amorphous SiO2 with 4.1 OH/nm², isopropoxodimethylaluminium adsorbed on a full inhibitor layer of acetic acid (bound by AcOH + OH* → C2H3O2* + H2O; 3.4 per nm²), A = 1.45 nm², P = 10 Pa
functional: transition-state theory on rev-vdW-DF2//r²SCAN+rVV10
remark: not checked against measurements; one patch of a glass that a learned potential made; the slab has a lower form; with estimated vibrations
log10 of the equilibrium fractional coverage by the intact molecule at 250 °C, ignoring reactions: -4.9

clean W(110), MoOF4 adsorbed on a full inhibitor layer of butanethiol (bound by BuSH → C4H9* + S* + ½ H2; 2.7 per nm²), A = 1.48 nm², P = 10 Pa
functional: transition-state theory on r²SCAN+rVV10
remark: not checked against measurements; the inhibitors move aside, over an unknown barrier; with estimated vibrations
log10 of the equilibrium fractional coverage by the intact molecule at 400 °C, ignoring reactions: 0.0

amorphous Al2O3 with 7.2 OH/nm², MoCl5 adsorbed on a full inhibitor layer of hexafluoroacetylacetone (enol) (bound by Hhfac + OH* → C5HO2F6* + H2O; 2.7 per nm²), A = 1.11 nm², P = 10 Pa
functional: transition-state theory on HSE06-D3(BJ)//r²SCAN+rVV10
remark: not checked against measurements; one patch of a glass that a learned potential made; the slab has a lower form; with estimated vibrations
log10 of the equilibrium fractional coverage by the intact molecule at 400 °C, ignoring reactions: -10.1

TiN(111), with a full layer of O in the places of the next N, and H on one O in three, tetrakis(dimethylamido)hafnium adsorbed, 0.93 nm² cell, gas at 10 Pa
functional: transition-state theory on optB88-vdW//r²SCAN+rVV10
remark: not checked against measurements; a lower, reacted state exists
log10 of the equilibrium fractional coverage by the intact molecule at 250 °C, ignoring reactions: -7.6

H-capped silicon (100)-(2×1) surface, one H on each atom of the dimers, bis(cyclopentadienyl)ruthenium adsorbed, A = 1.18 nm², P = 10 Pa
functional: transition-state theory on r²SCAN+rVV10
remark: not checked against measurements
log10 of the equilibrium fractional coverage by the intact molecule at 250 °C, ignoring reactions: -7.7

a-Si3N4 slab terminated by NH2 (4.3 nm⁻²) and NH (4.3 nm⁻²), tricarbonyl(cycloheptatriene)molybdenum adsorbed on a full inhibitor layer of acetylacetone (enol) (bound by Hacac + NH2* → C5H7O2* + NH3; 3.4 per nm²), A = 1.16 nm², P = 10 Pa
functional: transition-state theory on rev-vdW-DF2//r²SCAN+rVV10
remark: not checked against measurements; one patch of a glass that a learned potential made; the slab has a lower form; with estimated vibrations
log10 of the equilibrium fractional coverage by the intact molecule at 250 °C, ignoring reactions: -9.3

hydroxylated monoclinic ZrO2(-111) with 4.5 bridging OH nm⁻², HfCl4 adsorbed on a full inhibitor layer of butanethiol (bound by BuSH + OH* → C4H9S* + H2O; 3.0 per nm²), A = 1.33 nm², P = 10 Pa
functional: transition-state theory on optB88-vdW//r²SCAN+rVV10
remark: not checked against measurements; with estimated vibrations
log10 of the equilibrium fractional coverage by the intact molecule at 250 °C, ignoring reactions: 0.0

bare Ru(0001), tetrakis(dimethylamido)hafnium adsorbed on a full inhibitor layer of butanal (bound by butanal → C4H7O* + ½ H2; 3.8 per nm²), 1.57 nm² cell, gas at 10 Pa
functional: transition-state theory on r²SCAN+rVV10
remark: not checked against measurements; with estimated vibrations
log10 of the equilibrium fractional coverage by the intact molecule at 250 °C, ignoring reactions: -8.7

clean Cu(111), (cyclopentadienyl)tris(dimethylamido)hafnium adsorbed on a full inhibitor layer of butylphosphonic acid (bound by BuPO3H2 → PC4H10O3* + ½ H2; 5.4 per nm²), less one molecule per cell,, A = 1.48 nm², P = 10 Pa
functional: transition-state theory on optB88-vdW//r²SCAN+rVV10
remark: not checked against measurements; the reference layer relaxed to a lower form; with estimated vibrations
log10 of the equilibrium fractional coverage by the intact molecule at 250 °C, ignoring reactions: -8.9

clean Mo(110), MoCl5 adsorbed on a full inhibitor layer of diethyl disulfide (bound by Et2S2 → 2 C2H5S*; 2.6 per nm²), A = 1.54 nm², P = 10 Pa
functional: transition-state theory on r²SCAN+rVV10
remark: not checked against measurements; the adsorbed precursor is ionized, so this holds only at about one per cell; with estimated vibrations
log10 of the equilibrium fractional coverage by the intact molecule at 400 °C, ignoring reactions: 0.0

amorphous HfO2 with 6.7 OH/nm², (cyclopentadienyl)tris(dimethylamido)hafnium adsorbed on a full inhibitor layer of trichloro(propyl)silane (bound by Si(nPr)Cl3 + H* → SiC3H7Cl2* + HCl; 2.5 per nm²), less one molecule per cell,, A = 1.19 nm², P = 10 Pa
functional: transition-state theory on r²SCAN+rVV10
remark: not checked against measurements; one patch of a glass that a learned potential made; with estimated vibrations
log10 of the equilibrium fractional coverage by the intact molecule at 250 °C, ignoring reactions: -5.8